Simulation summary

Within PBE+D3(BJ), WReS4 (space group Cm) is found to have a volume per atom of 17.2 Å^3/atom.

A substitutional B impurity at the Ge site in ordered Ge₀.₅Si₀.₅O₂ (space group P-42₁m, No. 113) (1 out of 4) was studied in vdW-DF-cx (remark: doubtful: it includes the strain energy of another functional's geometry), where its ΔE_sub equals 1.81 eV.

Within LAK, a (11-20)-oriented surface of InAl₄P₃As₂ (space group R3m, No. 160) (8.0 Å thick layer) is found to have a VBM depth below vacuum of 5.88 eV.

A substitutional Mg impurity at the Al site in Bi₂FeAlO₆ (space group R3, No. 146) (1 out of 4) was studied in DFT-PBEsol, where its length of lattice vector a equals 5.489 angstrom, its cell parameter along the c axis equals 13.60 angstrom, its mean dopant–neighbour distance over the 6 closest atoms equals 2.064 angstrom and its volume change per atom equals 0.873 %.

A (001)-oriented surface of Ni₃Al₄ (space group C2/m, No. 12) (13.6 Å thick layer) was studied in DFT-PBEsol, where its surface formation energy equals 1.62 J m⁻².

Within PET-MAD-S 1.6 (machine-learned potential), a substitutional Cd impurity at the Mg site in MgIn₃ (space group Pm-3m, No. 221) (1 out of 8) is found to have a ΔE_sub of 0.36 eV.

A sheet of NbMoSe₄ (space group Cm, No. 8) (number of layers: 1) was studied in PBE+D3(BJ), where its DOS within ~0.2 eV of EF equals 0.688 states/eV per atom.

Within DFT (r2SCAN), the (010) surface of TiTaAl4 (space group Amm2) (7.9 Å film) (remark: doubtful: it includes the strain energy of another functional's geometry) is found to have a surface formation energy of 1.94 J m⁻².

A (110) film of ZrC (about 8 Å thick, with Nb for the outermost Zr) was studied in DFT-PBEsol, where its DOS within ~0.2 eV of EF equals 0.453 states/eV per atom.

Within DFT-PBEsol, a (110)-oriented surface of gamma titanium monoaluminide (5.9 Å thick layer) is found to have a DOS within ~0.2 eV of EF of 1.240 states/eV per atom.

Within DFT-PBEsol, the (100) surface of PbSnSe2 (space group P4/nmm) (4.3 Å film) is found to have a VBM depth below vacuum of 4.65 eV.

A (111)-oriented surface of L12-ordered Pt₃Ni (9.0 Å thick layer) was studied in DFT-PBE (remark: not the ground state), where its surface formation energy equals 1.57 J m⁻².